Computed values

Formula  Theory  d(Co)_min at the bottom of the step [Å]  Bader charge at the foot of the step [e]  Magnitude of the Hirshfeld spin moment at the step's foot [Bohr magnetons]
single Fe adatom at a close-packed step of fcc Co(100)  RPBE  2.37  0.22  3.14